Relaxed structures from a DFT study of interstitial O near the interface of monoclinic HfO2(001) on amorphous SiO2

They can include metastable forms and reference structures, such as a clean host or a free molecule. Learned potentials proposed many of the starting structures, and made any amorphous part.

A periodic cell (Hf50O179Si39, charge +2), relaxed in r2SCAN:
268
Lattice="11.4649 0 0 0.1224 11.5557 0 0 0 26.6217" pbc="T T T"
O 0.539 4.072 0.049
O 10.487 1.833 0.098
O 2.888 8.634 0.105
O 7.937 8.834 0.113
O 3.442 11.306 0.103
O 1.183 6.727 0.212
O 6.127 4.147 0.295
O 2.783 2.278 0.524
O 9.651 5.285 0.545
O 0.594 9.3 0.525
O 7.451 0.236 0.633
Hf 5.679 11.389 0.655
O 5.465 6.98 0.776
Hf 3.549 6.764 0.935
Hf 9.996 9.008 0.965
Hf 0.778 2.224 1.207
Hf 7.743 4.489 1.216
Hf 9.127 0.78 1.389
Hf 4.71 3.178 1.372
Hf 0.133 5.577 1.573
Hf 2.404 10.087 1.556
Hf 6.821 7.991 1.668
O 1.181 0.298 1.786
O 8.291 2.682 1.798
O 3.584 4.882 1.755
O 5.828 9.716 1.886
O 10.633 7.35 2.011
O 5.466 1.443 2.37
O 10.133 10.684 2.414
O 0.911 3.764 2.543
O 7.751 6.158 2.461
O 3.282 8.341 2.587
O 10.807 1.746 2.732
O 8.61 8.668 2.723
O 6.289 4.025 2.812
O 1.66 6.272 2.843
O 3.843 10.957 2.805
O 10.336 5.114 3.248
O 8.147 0.554 3.293
O 3.547 2.846 3.258
O 1.255 9.729 3.318
O 5.901 7.581 3.511
Hf 0.325 11.546 3.644
Hf 7.131 2.283 3.655
Hf 2.612 4.608 3.685
Hf 9.49 6.962 3.694
Hf 4.825 9.333 3.743
Hf 3.969 1.042 4.025
Hf 10.852 3.341 4.133
Hf 6.319 5.681 4.147
Hf 1.765 7.917 4.14
Hf 8.666 10.293 4.085
O 1.93 0.789 4.414
O 8.844 3.042 4.494
O 4.315 5.404 4.463
O 6.646 10.039 4.452
O 11.217 7.568 4.578
O 5.861 1.299 5.04
O 1.3 3.607 5.112
O 8.214 5.916 5.119
O 10.549 10.522 5.07
O 3.644 8.23 5.181
O 11.131 1.45 5.325
O 6.583 3.77 5.374
O 2.05 6.049 5.426
O 8.925 8.373 5.375
O 4.355 10.689 5.381
O 8.278 11.271 5.943
O 3.592 1.991 5.956
O 10.489 4.361 5.973
O 1.375 8.889 6.03
O 5.954 6.563 6.068
Hf 1.581 1.71 6.266
Hf 8.469 4.051 6.315
Hf 3.932 6.348 6.343
Hf 10.833 8.612 6.338
Hf 6.279 10.944 6.281
Hf 9.901 0.411 6.69
Hf 5.328 2.735 6.688
Hf 0.756 5.04 6.763
Hf 7.69 7.34 6.771
Hf 3.119 9.633 6.766
O 2.062 11.368 7.021
O 8.952 2.227 7.116
O 4.327 4.506 7.117
O 6.672 9.096 7.104
O 11.289 6.828 7.237
O 6.214 1.034 7.659
O 1.655 3.343 7.725
O 10.889 10.271 7.682
O 8.562 5.652 7.778
O 3.988 7.919 7.795
O 0.085 1.298 7.927
O 7.008 3.631 7.982
O 2.427 5.904 8.046
O 9.339 8.202 8.026
O 4.772 10.507 7.962
O 8.838 0.098 8.524
O 4.365 2.463 8.581
O 11.162 4.707 8.657
O 6.657 7.037 8.724
O 2.105 9.318 8.758
Hf 7.905 1.878 8.882
Hf 3.32 4.162 8.926
Hf 5.65 8.793 8.947
Hf 1.073 11.109 8.867
Hf 10.215 6.506 9.043
Hf 4.727 0.598 9.252
Hf 0.137 2.868 9.341
Hf 9.366 9.849 9.328
Hf 7.105 5.19 9.408
Hf 2.466 7.432 9.413
O 2.701 0.439 9.501
O 7.366 9.595 9.695
O 5.06 4.926 9.848
O 9.622 2.468 9.861
O 0.478 7.159 9.939
O 6.601 0.838 10.262
O 2.046 3.083 10.306
O 11.267 10.075 10.256
O 8.953 5.381 10.411
O 0.418 0.983 10.494
O 7.31 3.3 10.529
O 4.359 7.75 10.465
O 2.749 5.551 10.643
O 5.113 10.231 10.561
O 9.574 7.947 10.712
O 4.324 1.526 11.108
O 8.976 10.974 11.121
O 11.288 3.776 11.312
Hf 2.309 1.216 11.403
O 2.078 8.317 11.543
Hf 9.216 3.64 11.592
Hf 4.707 5.89 11.608
O 6.684 6.073 11.555
Hf 7.088 10.496 11.581
O 2.273 10.642 11.635
Hf 11.32 8.367 11.698
Hf 6.141 2.198 11.793
Hf 10.62 0.043 11.855
Hf 1.61 4.447 11.991
Hf 3.985 9.485 12.024
O 7.439 8.747 12.327
Hf 8.328 7.029 12.391
O 4.942 3.803 12.491
O 1.61 7.315 12.508
O 3.141 11.249 12.674
O 9.633 1.681 12.807
O 10.863 9.9 12.777
O 7.216 0.691 12.892
O 2.53 2.81 12.873
O 7.611 3.104 13.038
O 0.691 0.67 13.143
O 9.453 4.941 13.086
O 4.133 7.758 13.135
O 5.497 10.483 13.13
O 3.232 5.47 13.211
O 10.427 7.177 13.159
O 0.636 5.223 13.502
Si 3.997 2.995 13.578
O 4.791 1.529 13.672
Si 8.247 1.741 13.671
Si 2.839 6.95 13.691
Si 10.622 5.699 13.918
Si 5.108 0.002 14.335
O 1.584 9.836 14.271
O 8.059 6.922 14.352
Si 0.857 11.331 14.488
O 3.866 3.542 15.041
O 2.267 7.415 15.107
O 10.834 11.086 15.125
O 4.021 10.923 15.158
O 8.215 1.733 15.288
O 6.238 0.217 15.431
O 10.518 5.415 15.501
O 8.95 9.149 15.47
Si 1.565 8.829 15.563
O 1.636 0.462 15.664
Si 8.239 7.695 15.754
O 11.479 8.647 15.923
Si 10.322 9.805 16.003
Si 6.921 1.412 16.278
Si 2.943 11.122 16.342
O 5.977 2.737 16.398
O 6.793 7.87 16.416
Si 4.594 3.603 16.485
O 4.775 5.183 16.741
O 2.385 9.628 16.715
O 9.096 6.929 16.918
Si 10.32 5.885 17.055
O 3.528 2.985 17.51
O 10.156 10.292 17.51
O 3.465 0.337 17.584
O 0.213 6.603 17.553
O 4.599 7.737 17.643
O 7.224 0.827 17.745
Si 6.111 8.344 17.792
Si 4.236 6.172 17.922
O 6.361 9.931 17.854
O 2.659 6.009 18.122
O 10.052 4.722 18.187
Si 3.097 1.708 18.392
O 1.52 1.691 18.686
Si 7.04 11.104 18.745
Si 1.243 6.388 18.779
Si 10.056 10.583 19.089
O 5.034 5.669 19.228
O 6.682 7.721 19.188
O 10.758 0.37 19.414
O 8.466 10.713 19.419
O 1.371 7.738 19.634
O 3.996 1.77 19.711
Si 10.734 4.397 19.667
O 0.682 5.192 19.706
Si 0.389 1.472 19.836
O 11.022 2.842 19.938
O 10.759 9.379 19.915
O 5.919 11.382 19.868
Si 6.179 6.448 20.056
O 7.421 5.475 20.328
Si 0.745 8.932 20.501
O 1.82 10.155 20.461
Si 4.822 0.802 20.704
O 9.824 4.87 20.921
O 1.172 1.026 21.205
O 5.868 1.703 21.524
O 5.481 6.825 21.48
O 3.67 0.025 21.573
Si 8.36 5.012 21.561
Si 2.189 11.266 21.598
O 5.243 4.189 21.967
O 7.774 3.591 22.146
O 0.566 8.486 22.053
Si 6.272 3.001 22.372
Si 5.047 5.691 22.552
O 8.325 6.17 22.722
O 1.703 10.631 23.035
O 3.553 5.814 23.095
Si 0.754 9.335 23.414
O 6.069 2.486 23.908
O 6.006 5.806 23.854
Si 7.398 6.575 24.005
O 10.778 9.787 23.973
O 10.13 0.685 24.327
O 7.123 8.141 24.263
O 11.248 2.972 24.407
O 1.704 4.692 24.357
Si 3.222 5.166 24.548
O 8.278 10.402 24.504
O 3.534 1.41 24.589
O 1.353 8.406 24.599
O 10.698 5.483 24.763
Si 9.808 10.753 24.803
Si 4.81 2.42 24.894
O 4.124 3.871 24.945
Si 0.333 4.349 25.056
Si 11.091 1.601 25.196
O 8.128 6 25.348
Si 7.275 9.394 25.287
O 1.124 1.063 25.688
O 3.462 6.215 25.702
O 5.938 10.176 25.712
Si 9.68 6.194 25.786
Si 2.762 1.077 25.976
O 10.137 7.705 26.017
Si 1.389 8.211 26.193
O 5.215 1.809 26.369
O 9.972 10.761 26.429

A periodic cell (Hf50O179Si39, charge +2), relaxed in r2SCAN:
268
Lattice="11.4649 0 0 0.1224 11.5557 0 0 0 26.6217" pbc="T T T"
O 0.534 4.077 0.045
O 10.499 1.821 0.096
O 2.876 8.637 0.1
O 7.938 8.826 0.114
O 3.461 11.317 0.084
O 1.161 6.736 0.181
O 6.15 4.14 0.279
O 2.786 2.283 0.516
O 9.648 5.279 0.533
O 0.577 9.311 0.491
O 7.444 0.256 0.623
Hf 5.652 11.39 0.71
O 5.42 6.975 0.784
Hf 3.499 6.773 1.011
Hf 9.989 8.998 0.981
Hf 0.783 2.223 1.213
Hf 7.763 4.478 1.228
Hf 9.143 0.77 1.398
Hf 4.716 3.176 1.394
Hf 2.405 10.097 1.549
Hf 0.125 5.565 1.579
O 3.607 4.872 1.748
Hf 6.82 7.96 1.669
O 1.191 0.304 1.771
O 8.3 2.666 1.782
O 5.862 9.705 1.885
O 10.641 7.344 2.002
O 5.477 1.427 2.362
O 10.134 10.671 2.399
O 0.914 3.762 2.539
O 7.751 6.145 2.453
O 3.294 8.35 2.569
O 10.809 1.733 2.731
O 8.609 8.649 2.721
O 6.298 4.004 2.808
O 1.71 6.272 2.78
O 3.874 10.957 2.759
O 3.554 2.838 3.237
O 10.336 5.105 3.228
O 8.147 0.545 3.278
O 1.248 9.724 3.266
O 5.897 7.566 3.494
Hf 7.144 2.276 3.684
Hf 2.619 4.602 3.694
Hf 9.498 6.958 3.714
Hf 4.846 9.336 3.746
Hf 0.335 11.547 3.656
Hf 3.976 1.036 4.034
Hf 1.773 7.92 4.127
Hf 8.671 10.288 4.097
Hf 10.861 3.337 4.152
Hf 6.326 5.669 4.167
O 1.941 0.769 4.405
O 8.855 3.026 4.493
O 4.325 5.381 4.461
O 6.66 10.017 4.456
O 11.232 7.541 4.564
O 5.872 1.301 5.035
O 1.313 3.619 5.096
O 8.226 5.914 5.111
O 10.553 10.537 5.05
O 3.651 8.235 5.154
O 11.151 1.455 5.335
O 4.377 10.712 5.343
O 6.603 3.767 5.378
O 2.061 6.063 5.393
O 8.955 8.374 5.377
O 3.599 2.024 5.91
O 1.365 8.966 5.915
O 8.283 11.288 5.926
O 10.498 4.367 5.957
O 5.961 6.575 6.049
Hf 1.594 1.723 6.284
Hf 8.482 4.045 6.345
Hf 10.853 8.609 6.346
Hf 6.288 10.943 6.298
Hf 3.933 6.339 6.357
Hf 9.906 0.403 6.712
Hf 5.33 2.729 6.711
Hf 3.115 9.643 6.735
Hf 0.774 5.047 6.776
Hf 7.703 7.332 6.79
O 2.139 11.431 7.042
O 8.979 2.226 7.136
O 4.374 4.513 7.125
O 6.716 9.11 7.106
O 11.325 6.847 7.237
O 6.216 1.026 7.662
O 1.648 3.335 7.705
O 10.881 10.262 7.66
O 8.575 5.637 7.768
O 4 7.934 7.761
O 4.776 10.5 7.936
O 0.099 1.273 7.953
O 7.018 3.608 7.993
O 2.445 5.885 8.009
O 9.353 8.181 8.044
O 8.825 0.069 8.524
O 4.285 2.41 8.542
O 1.986 9.274 8.483
O 11.158 4.702 8.627
O 6.669 7.027 8.686
Hf 7.915 1.861 8.906
Hf 1.087 11.098 8.874
Hf 3.34 4.189 8.955
Hf 5.662 8.791 8.952
Hf 10.251 6.516 9.079
Hf 4.709 0.573 9.28
Hf 0.153 2.884 9.362
Hf 7.109 5.198 9.427
Hf 2.506 7.502 9.407
Hf 9.377 9.816 9.366
O 2.705 0.243 9.666
O 7.382 9.533 9.736
O 9.637 2.426 9.891
O 5.109 4.875 9.853
O 0.521 7.115 9.938
O 11.262 10.118 10.241
O 6.581 0.838 10.263
O 2.027 3.159 10.288
O 8.976 5.394 10.411
O 4.431 7.717 10.388
O 0.46 0.99 10.547
O 7.343 3.294 10.539
O 5.118 10.227 10.53
O 2.846 5.58 10.601
O 9.685 7.954 10.757
O 2.139 8.845 10.963
O 4.312 1.623 11.069
O 8.944 10.98 11.124
O 11.263 3.85 11.275
Hf 2.314 1.255 11.491
O 6.729 6.116 11.522
Hf 9.22 3.646 11.598
Hf 4.726 5.911 11.633
Hf 7.031 10.488 11.601
Hf 0.14 8.345 11.739
Hf 10.582 0.023 11.82
Hf 6.134 2.217 11.799
Hf 3.827 9.438 11.926
Hf 1.572 4.601 11.995
Hf 8.436 7.041 12.348
O 7.507 8.769 12.357
O 3.079 11.2 12.369
O 5.002 3.857 12.501
O 1.489 6.84 12.472
O 9.64 1.663 12.837
O 2.531 2.901 12.836
O 10.918 9.919 12.769
O 7.197 0.69 12.885
O 4.064 7.665 12.99
O 7.621 3.097 13.052
O 9.379 4.996 13.08
O 1.847 9.155 13.149
O 5.441 10.507 13.101
O 0.707 0.693 13.155
O 10.524 7.143 13.191
O 3.269 5.401 13.27
O 4.76 1.598 13.616
Si 3.981 3.108 13.557
O 0.516 4.877 13.645
Si 2.709 6.914 13.563
Si 8.235 1.722 13.668
Si 10.606 5.65 13.94
Si 5.008 0.054 14.256
O 8.096 6.987 14.341
O 1.59 9.875 14.366
Si 0.735 11.433 14.515
O 3.841 3.51 15.069
O 2.252 7.396 15.068
O 3.887 11.02 15.084
O 10.732 11.109 15.1
O 8.173 1.681 15.287
O 6.106 0.245 15.408
O 10.424 5.423 15.533
O 8.908 9.192 15.55
Si 1.573 8.721 15.676
O 1.494 0.393 15.767
Si 8.22 7.714 15.765
O 11.468 8.698 15.94
Si 10.287 9.841 16.036
Si 6.86 1.391 16.254
Si 2.909 11.127 16.347
O 5.965 2.743 16.428
O 6.759 7.857 16.41
Si 4.576 3.593 16.496
O 2.415 9.6 16.729
O 4.764 5.17 16.765
O 9.07 6.974 16.957
Si 10.278 5.907 17.073
O 3.505 2.986 17.532
O 0.193 6.621 17.544
O 10.219 10.372 17.532
O 3.432 0.337 17.586
O 4.567 7.726 17.646
O 7.184 0.795 17.717
Si 6.079 8.331 17.785
Si 4.21 6.161 17.928
O 6.312 9.919 17.857
O 2.629 6.011 18.117
O 10.026 4.757 18.222
Si 3.072 1.709 18.403
O 1.493 1.679 18.703
Si 7.007 11.094 18.73
Si 1.221 6.411 18.776
Si 10.04 10.616 19.112
O 6.652 7.716 19.185
O 4.989 5.675 19.254
O 8.441 10.7 19.395
O 10.71 0.407 19.495
O 1.364 7.782 19.599
O 3.972 1.758 19.721
Si 10.718 4.431 19.691
O 0.655 5.243 19.731
Si 0.372 1.497 19.869
O 10.742 9.4 19.923
O 5.911 11.385 19.876
O 11.032 2.881 19.964
Si 6.148 6.452 20.062
O 7.394 5.482 20.333
Si 0.735 8.957 20.489
O 1.802 10.188 20.456
Si 4.812 0.802 20.711
O 9.806 4.894 20.946
O 1.171 1.056 21.231
O 5.849 1.716 21.533
O 5.467 6.836 21.494
O 3.665 0.026 21.589
Si 8.335 5.031 21.566
Si 2.181 11.285 21.605
O 5.216 4.202 21.985
O 0.567 8.493 22.037
O 7.755 3.609 22.148
Si 6.255 3.016 22.374
Si 5.03 5.706 22.567
O 8.297 6.192 22.724
O 1.69 10.64 23.036
O 3.541 5.844 23.124
Si 0.75 9.338 23.4
O 6.073 2.511 23.916
O 5.988 5.817 23.872
Si 7.379 6.59 24.012
O 10.772 9.776 23.971
O 10.135 0.677 24.324
O 7.092 8.153 24.275
O 11.239 2.968 24.406
O 1.693 4.685 24.352
O 8.272 10.398 24.497
O 3.552 1.436 24.593
Si 3.202 5.173 24.562
O 1.358 8.405 24.576
O 10.687 5.481 24.752
Si 9.802 10.747 24.794
Si 4.822 2.446 24.906
O 4.124 3.897 24.963
Si 0.319 4.346 25.054
Si 11.097 1.594 25.193
O 8.118 6.013 25.347
Si 7.27 9.402 25.299
O 1.135 1.058 25.664
O 3.398 6.213 25.743
O 5.948 10.202 25.736
Si 9.672 6.194 25.779
Si 2.765 1.087 25.969
O 10.13 7.705 26.007
Si 1.385 8.223 26.17
O 5.231 1.835 26.379
O 9.946 10.756 26.426

A periodic cell (Hf50O179Si39, charge -1, net moment 1 μB), relaxed in r2SCAN:
268
Lattice="11.4649 0 0 0.1224 11.5557 0 0 0 26.6217" pbc="T T T"
O 10.511 1.833 0.129
O 0.547 4.077 0.072
O 2.888 8.638 0.101
O 7.947 8.835 0.119
O 3.458 11.313 0.094
O 1.166 6.733 0.199
O 6.178 4.155 0.297
O 2.788 2.289 0.518
O 9.665 5.299 0.538
O 0.601 9.313 0.534
O 7.469 0.24 0.642
Hf 5.69 11.407 0.713
O 5.455 7.001 0.784
Hf 3.541 6.774 0.989
Hf 10.007 9.019 1
Hf 0.797 2.226 1.25
Hf 7.78 4.483 1.247
Hf 9.142 0.777 1.427
Hf 4.752 3.192 1.391
Hf 0.148 5.577 1.602
Hf 2.424 10.097 1.568
Hf 6.838 7.976 1.685
O 1.214 0.314 1.799
O 8.333 2.681 1.809
O 3.626 4.881 1.751
O 5.869 9.716 1.885
O 10.649 7.35 2.004
O 5.497 1.444 2.355
O 10.157 10.682 2.418
O 7.769 6.158 2.463
O 0.94 3.763 2.569
O 3.31 8.358 2.569
O 8.631 8.665 2.726
O 10.837 1.74 2.765
O 6.318 4.016 2.82
O 1.718 6.27 2.803
O 3.891 10.975 2.772
O 3.583 2.857 3.243
O 8.171 0.561 3.298
O 10.364 5.113 3.251
O 1.29 9.748 3.312
O 5.921 7.585 3.51
Hf 0.259 0.021 3.708
Hf 7.172 2.295 3.7
Hf 2.638 4.605 3.718
Hf 9.511 6.966 3.722
Hf 4.867 9.355 3.749
Hf 3.999 1.058 4.043
Hf 1.785 7.918 4.133
Hf 8.698 10.3 4.117
Hf 10.901 3.335 4.198
Hf 6.341 5.683 4.18
O 1.978 0.821 4.426
O 6.676 10.049 4.441
O 8.883 3.043 4.506
O 4.344 5.392 4.46
O 11.24 7.562 4.559
O 5.897 1.312 5.024
O 1.353 3.622 5.143
O 8.244 5.931 5.117
O 3.678 8.233 5.14
O 10.588 10.546 5.07
O 11.188 1.474 5.369
O 6.625 3.783 5.384
O 2.078 6.067 5.401
O 8.966 8.392 5.369
O 4.387 10.717 5.354
O 3.649 2.042 5.929
O 8.308 11.286 5.933
O 10.52 4.378 5.977
O 1.396 8.869 5.956
O 5.974 6.569 6.057
Hf 6.306 10.971 6.303
Hf 1.68 1.733 6.398
Hf 8.503 4.05 6.359
Hf 3.941 6.339 6.377
Hf 10.863 8.625 6.36
Hf 9.948 0.42 6.742
Hf 5.359 2.766 6.745
Hf 3.16 9.584 6.72
Hf 0.791 5.071 6.809
Hf 7.713 7.351 6.792
O 1.893 11.237 6.832
O 8.956 2.224 7.125
O 4.343 4.521 7.124
O 6.714 9.125 7.082
O 11.316 6.853 7.236
O 6.188 1.032 7.638
O 4.032 7.931 7.736
O 10.906 10.26 7.682
O 1.659 3.398 7.755
O 8.592 5.655 7.769
O 4.752 10.492 7.939
O 0.053 1.288 7.984
O 7.041 3.639 7.984
O 2.45 5.941 8.037
O 9.356 8.196 8.019
O 2.636 0.944 8.228
O 8.809 0.077 8.509
O 2.074 9.316 8.52
O 11.155 4.711 8.641
O 4.476 2.555 8.661
O 6.695 7.047 8.671
Hf 7.883 1.858 8.911
Hf 5.678 8.812 8.945
Hf 1.185 11.128 8.911
Hf 3.337 4.225 9.004
Hf 10.231 6.516 9.072
Hf 4.526 0.59 9.278
Hf 9.395 9.84 9.349
Hf 0.178 2.889 9.397
Hf 7.111 5.216 9.431
Hf 2.486 7.561 9.464
O 7.412 9.51 9.719
O 5.1 4.998 9.82
O 9.636 2.424 9.882
O 0.521 7.116 9.92
O 6.509 0.865 10.2
O 11.274 10.186 10.202
O 4.409 7.757 10.331
O 2.057 3.157 10.353
O 8.97 5.392 10.413
O 2.835 11.23 10.365
O 7.325 3.308 10.516
O 5.185 10.229 10.505
O 0.531 1.039 10.564
O 2.814 5.622 10.619
O 9.697 7.934 10.711
O 4.229 1.597 11.061
O 2.045 8.845 11.146
O 8.962 10.99 11.094
O 11.262 3.883 11.273
O 6.723 6.169 11.505
Hf 9.203 3.626 11.587
Hf 4.712 6.029 11.582
Hf 7.05 10.452 11.6
Hf 2.293 1.242 11.693
Hf 0.095 8.265 11.714
Hf 6.086 2.195 11.751
Hf 3.72 9.763 11.829
Hf 10.734 11.55 11.787
Hf 1.548 4.641 12.045
O 4.993 3.912 12.377
Hf 8.418 7.041 12.376
O 7.627 8.795 12.399
O 1.431 6.869 12.558
O 10.957 9.863 12.702
O 7.205 0.682 12.771
O 9.641 1.658 12.79
O 2.534 2.982 12.909
O 3.927 7.918 12.898
O 3.331 11.448 12.941
O 7.589 3.072 13.009
O 5.482 10.459 13.035
O 0.717 0.607 13.123
O 9.359 4.922 13.102
O 3.362 5.523 13.218
O 10.472 7.073 13.18
Si 4.039 3.205 13.511
Si 2.734 6.995 13.516
O 4.786 1.711 13.58
Si 8.216 1.689 13.592
O 0.484 4.793 13.686
Si 10.585 5.584 13.947
Si 4.723 0.005 14.083
O 1.578 9.779 14.233
O 8.048 6.915 14.358
Si 0.844 11.254 14.46
O 3.982 3.722 14.998
O 2.3 7.394 15.034
O 10.808 11.018 15.076
O 5.956 0.302 15.188
O 8.145 1.603 15.207
O 3.985 10.782 15.246
O 10.385 5.397 15.549
Si 1.535 8.739 15.501
O 8.878 9.148 15.537
O 1.585 0.378 15.67
Si 8.173 7.678 15.751
O 11.427 8.552 15.812
Si 10.312 9.739 15.96
Si 6.774 1.313 16.092
O 5.981 2.715 16.405
O 6.709 7.826 16.403
Si 2.873 11.006 16.355
Si 4.604 3.564 16.462
O 2.254 9.534 16.729
O 4.802 5.089 16.94
O 8.998 6.939 16.974
Si 10.213 5.884 17.073
O 3.454 2.847 17.34
O 10.269 10.222 17.488
O 7.132 0.692 17.552
O 0.106 6.603 17.591
O 3.31 0.204 17.662
O 4.509 7.671 17.661
Si 6.017 8.284 17.768
O 6.214 9.87 17.862
Si 4.148 6.12 17.996
O 2.563 5.95 18.12
O 9.961 4.713 18.214
Si 3.014 1.657 18.321
Si 6.973 11.068 18.633
O 1.441 1.737 18.664
Si 1.159 6.363 18.782
Si 10.028 10.551 19.033
O 6.605 7.681 19.175
O 8.421 10.668 19.282
O 10.693 0.357 19.394
O 4.852 5.721 19.395
O 3.938 1.794 19.63
Si 10.656 4.381 19.671
O 0.609 5.165 19.72
O 1.31 7.705 19.652
Si 0.322 1.466 19.807
O 5.926 11.447 19.807
O 10.702 9.377 19.94
O 10.936 2.823 19.956
Si 6.097 6.461 20.102
O 7.333 5.462 20.334
O 1.777 10.133 20.43
Si 0.694 8.918 20.497
Si 4.78 0.836 20.617
O 9.757 4.871 20.927
O 1.123 1.008 21.165
O 3.638 0.03 21.483
O 5.78 1.758 21.476
Si 2.16 11.258 21.547
Si 8.293 5.018 21.558
O 5.501 6.877 21.563
O 5.21 4.234 22.01
O 7.726 3.59 22.141
O 0.544 8.487 22.058
Si 6.217 3.014 22.365
Si 5.036 5.732 22.614
O 8.275 6.183 22.708
O 1.708 10.63 22.998
O 3.54 5.861 23.142
Si 0.751 9.349 23.412
O 6.046 2.461 23.886
O 5.999 5.825 23.912
Si 7.393 6.603 24.022
O 10.779 9.822 23.955
O 7.115 8.168 24.271
O 10.123 0.705 24.351
O 11.243 2.979 24.438
O 1.714 4.667 24.372
O 8.283 10.41 24.511
O 3.528 1.425 24.593
Si 3.219 5.175 24.588
O 1.349 8.433 24.602
O 10.721 5.498 24.769
Si 9.81 10.765 24.82
Si 4.808 2.422 24.904
O 4.147 3.886 24.936
Si 0.34 4.353 25.086
Si 11.099 1.604 25.228
O 8.16 6.028 25.332
Si 7.275 9.416 25.314
O 1.132 1.044 25.673
O 3.449 6.213 25.742
O 5.945 10.204 25.729
Si 9.705 6.221 25.794
Si 2.764 1.081 25.987
O 10.152 7.734 26.007
Si 1.387 8.221 26.203
O 5.229 1.824 26.369
O 9.986 10.761 26.435
